Calculated properties

We ran r²SCAN on a Zn atom (bonded to 4 O; 3.51 Å from the defect) at an O vacancy holding one H (charge -1; as H on metal; the missing O was bonded to 1 Ga and 3 Zn; nearest metals Zn at 2.0 Å, Ga at 2.0 Å, In at 2.1 Å, Zn at 2.8 Å and Ga at 2.9 Å) in non-crystalline InGaZnO₄ formed by cooling at 3 kelvin per picosecond (remark: not checked against measurements; a learned potential made the glass; metals trap two of the electrons, and in HSE06 such forms are almost never as stable as charge +1; without the cell's charged background, about 0.2 eV higher per unit of positive charge; with the core hole its sign may differ) and found that its Zn 1s binding energy shift without final-state effects, relative to the Zn average in the defect-free film is -0.09 eV and its initial-state contribution to the Zn 1s binding energy shift, referenced to the same atom with no defect present is -0.06 eV.
We ran r²SCAN on a Zn atom (bonded to 4 O; 3.44 Å from the defect) at an O vacancy (charge +2; the missing O was bonded to 3 In and 2 Zn; nearest metals In at 2.0 Å, In at 2.4 Å, Zn at 2.5 Å, Zn at 2.7 Å and In at 2.7 Å) in amorphous indium zinc oxide with an atomic In:Zn ratio of 1:1 (remark: not checked against measurements; a learned potential made the glass; without the cell's charged background, about 0.2 eV higher per unit of positive charge; with the core hole its sign may differ) and found that its Zn 1s binding energy shift without final-state effects, relative to the Zn average in the defect-free film is -0.17 eV and its initial-state contribution to the Zn 1s binding energy shift, referenced to the same atom with no defect present is -0.08 eV.